Calculated properties

r2SCAN on HSE06 geometries predicts that Ba on Hf's site next to Sn on Hf's site in monoclinic HfO2 [P21/c] (charge -1, spin 1/2, about C1 symmetry, nucleus: O with 3 Hf at 2.05 to 2.11 Å, 2.61 Å from the atom with the most spin) has a nuclear quadrupole coupling constant of ¹⁷O of -0.55 MHz and a net unpaired spin inside the atomic Voronoi polyhedron of 0.032 electrons.